DFT results

Zr2Sn2Se5S3, 2D slab
functional: PBEsol
enthalpy of mixing from the two-dimensional end members ZrSnS4 and ZrSnSe4 of the same structure type: -2.972 meV/atom